Simulation summary

Crystal & Symmetry & System & Functional & Remark & Result \\
\hline
CdMgSSe & P3m1 & at p = 2 GPa & TPSSh & - & theoretical direct band gap 2.313 eV \\
W2ZrTiN4 & P3m1 & - & WC & - & mean density of states in a window of roughly ±0.2 eV centred on EF 0.471 states/eV per atom \\
BeB2C2 & Pnnm & - & r²SCAN & - & formation energy -0.04 eV atom⁻¹ \\
AlV3Nb2 & R-3m & biaxial ε∥ = -1.2%, (11-20) plane & HSE & - & wavenumber of the lowest-lying optical phonon at the Brillouin zone centre (negative if imaginary) 146.5 cm-1 \\
CaMn2As2 & P-3m1 & - & GGA-PBEsol & not the ground state; without LO-TO splitting & ω_max(Γ) 285 cm-1 \\
InAl4P3As2 & R3m & - & PET-OMAD-S+D3(BJ) (machine-learned potential) & - & bulk modulus K 78 GPa \\
ScAcK2Se4 & P2/m & - & MACE-MPA-0 (machine-learned potential) & - & mean atomic volume 31.1 Å³/atom \\
CoRh2Ni & I-4m2 & - & GGA-PBEsol & - & formation energy 0.06 eV atom⁻¹ \\